crystal & space group & theory & result \\
\hline
Nb2Rh9Zn & P4/mmm & r2SCAN meta-GGA & mean atoms-in-molecules (AIM) basin volume for Nb 11.7 Å³; mean atoms-in-molecules (AIM) basin volume for Rh 15.2 Å³; mean atoms-in-molecules (AIM) basin volume for Zn 10.7 Å³ \\
SnRuY & P-62m, No. 189 & r2SCAN meta-GGA & density of states at the Fermi energy 0.64 per eV per atom \\
InAg2TlCl6 & R3, No. 146 & HSE06 hybrid DFT & calculated smallest valence-to-conduction band separation at the same k-point 3.58 eV; calculated electronic band gap E_g with SOC included 3.46 eV; calculated SOC-corrected minimum direct gap 3.55 eV \\
MgHf2Ti2 & Cmmm & r2SCAN meta-GGA & closest Ti–Ti contact distance 2.60 Å; nearest-neighbour bond length d(Hf–Ti) 2.93 Å; closest Mg–Mg contact distance 2.99 Å \\
Fe3Zr2Si & P63/mmc, No. 194 & r2SCAN meta-GGA & elastic stiffness C11 314 GPa; elastic stiffness C12 81.9 GPa; elastic stiffness C13 59.7 GPa; elastic stiffness C33 284 GPa; elastic stiffness C44 78.0 GPa \\
AcSiS3 & P21/c & r2SCAN with spin–orbit coupling & spin splitting of the valence band 0.00 meV; linear-in-k valence-band spin-splitting parameter 0.00 eV Å; conduction-electron spin splitting 0.00 meV; conduction band spin splitting parameter α_c 0.00 eV Å \\
AgNiLa & Cmcm, No. 63 & r2SCAN meta-GGA & number of electrons in occupied 5d states per La atom 2.4; band center ε_5d − E_F of occupied La states -2.25 eV; number of electrons in occupied 4f states per La atom 0.2; band center ε_4f − E_F of occupied La states -1.81 eV; number of electrons in occupied 3d states per Ni atom 8.9; band center ε_3d − E_F of occupied Ni states -1.86 eV \\
Mo6NiSe8 & P1, No. 1 & r2SCAN meta-GGA & density of states at the Fermi energy 0.18 per eV per atom \\
Ag4YCa3 & P4/mmm, No. 123 & r2SCAN meta-GGA & interband imaginary permittivity ε″ at 3 eV 4.3; interband imaginary permittivity ε″ at 5 eV 3.1 \\
TiCoRuGe & F-43m & r2SCAN meta-GGA & nearest-neighbour bond length d(Co–Ge) 2.58 Å; nearest-neighbour bond length d(Ti–Co) 2.58 Å; nearest-neighbour bond length d(Ti–Ru) 2.58 Å \\
Bi2In3La & C2/c, No. 15 & r2SCAN+rVV10 & closest In–In contact distance 3.01 Å; nearest-neighbour bond length d(In–Bi) 3.03 Å; nearest-neighbour bond length d(La–In) 3.36 Å \\
C10H10N2NaO4ReS2 & P-1, No. 2 & r2SCAN+rVV10 & unsigned quadrupole coupling constant (QCC) of Re 2857 MHz; highest-frequency Re NQR line 855 MHz \\
ZnYbN & P4/nmm, No. 129 & HSE06 hybrid DFT & calculated band gap 0.00 eV \\
BiPdBa & P-6m2, No. 187 & r2SCAN+rVV10 & CIELAB lightness L* 76; colour parameter a* -9; CIE b* 25; C* (CIELAB color) 27 \\
YLaGe & I4/mmm, No. 139 & r2SCAN meta-GGA & average net Bader charge per La atom 1.24 e; average net Bader charge per Y atom 0.95 e; average net Bader charge per Ge atom -2.19 e \\
InNi9Mn2 & P4/mmm, No. 123 & r2SCAN meta-GGA & logarithmic volume derivative of the magnetic moment 0.68; bulk modulus (K) 181 GPa \\
AlRu3Y2 & R-3m, No. 166 & r2SCAN meta-GGA & interband imaginary permittivity ε″ at 3 eV 14; interband imaginary permittivity ε″ at 5 eV 6.7 \\
CaMg2Au4Zn & R-3m & r2SCAN meta-GGA & CIELAB lightness L* 85; colour parameter a* 2; CIE b* -2; C* (CIELAB color) 3 \\
Pd3MgBa2Sb4 & P-4m2, No. 115 & r2SCAN+rVV10 & density of states at the Fermi energy 0.34 per eV per atom \\
Ti8Ge2Sb & C2/m & r2SCAN meta-GGA & elastic stiffness C11 171 GPa; elastic stiffness C12 98.9 GPa; elastic stiffness C13 58.0 GPa; elastic stiffness C22 179 GPa; elastic stiffness C23 100 GPa; elastic stiffness C33 239 GPa \\
HgCa2Br6 & C2/m, No. 12 & r2SCAN+rVV10 & electric field gradient V_zz at Ca 0.57 ×10²¹ V/m²; EFG asymmetry parameter η at the Ca site 0.18; unsigned quadrupole coupling constant (QCC) of Ca 0.560 MHz; highest-frequency Ca NQR line 0.120 MHz \\
AlIrMg2Ba & P4/mmm, No. 123 & r2SCAN meta-GGA & average net Bader charge per Ba atom 1.05 e; average net Bader charge per Mg atom 1.34 e; average net Bader charge per Ir atom -4.96 e; average net Bader charge per Al atom 1.24 e \\
Ca2AuSb & P4/mmm & r2SCAN+rVV10 & electric field gradient V_zz at Ca -0.66 ×10²¹ V/m²; EFG asymmetry parameter η at the Ca site 0.96; unsigned quadrupole coupling constant (QCC) of Ca 0.649 MHz; highest-frequency Ca NQR line 0.125 MHz; electric field gradient V_zz at Sb 6.69 ×10²¹ V/m²; EFG asymmetry parameter η at the Sb site 0.00 \\
InCdAgS3 & Cm, No. 8 & HSE06 hybrid DFT & calculated band gap 1.25 eV \\
Ag2P3O9 & P63/mcm & r2SCAN meta-GGA & mean atoms-in-molecules (AIM) basin volume for Ag 17.5 Å³; mean atoms-in-molecules (AIM) basin volume for P 3.0 Å³; mean atoms-in-molecules (AIM) basin volume for O 15.4 Å³ \\
Y2Sc2Sn2O & I4/mmm & r2SCAN meta-GGA & electric field gradient V_zz at Sn -0.01 ×10²¹ V/m²; electric field gradient V_zz at O 2.40 ×10²¹ V/m²; EFG asymmetry parameter η at the O site 0.00; unsigned quadrupole coupling constant (QCC) of O 1.49 MHz; highest-frequency O NQR line 0.446 MHz \\
FeCuO3 & R-3, No. 148 & r2SCAN+U & average volume per atom 9.8 A^3/atom \\
Ti4GeC3 MAX phase & - & r2SCAN meta-GGA & shear modulus G 153 GPa; elastic modulus 365 GPa; transverse contraction ratio 0.20; density 5.31 g/cc; bulk modulus (K) 201 GPa; elastic anisotropy (universal index) 0.01 \\
MnMgP2O7 & P-1, No. 2 & r2SCAN+U & mean atoms-in-molecules (AIM) basin volume for Mg 4.8 Å³; mean atoms-in-molecules (AIM) basin volume for Mn 10.8 Å³; mean atoms-in-molecules (AIM) basin volume for P 2.7 Å³; mean atoms-in-molecules (AIM) basin volume for O 14.3 Å³ \\
Ni2TiMg & P4/mmm, No. 123 & r2SCAN meta-GGA & average net Bader charge per Mg atom 1.55 e; average net Bader charge per Ti atom 1.38 e; average net Bader charge per Ni atom -1.46 e \\
Ag2SrP2 & I4/mmm, No. 139 & r2SCAN meta-GGA & electric field gradient V_zz at P 9.95 ×10²¹ V/m²; EFG asymmetry parameter η at the P site 0.00 \\
Al3Cu2IrY3 & P-62m, No. 189 & r2SCAN meta-GGA & abs. cross section per particle volume (small sphere in water, 400–700 nm) 19 μm²/μm³; abs. cross section per particle volume (small sphere in water, 700–1350 nm) 8.6 μm²/μm³ \\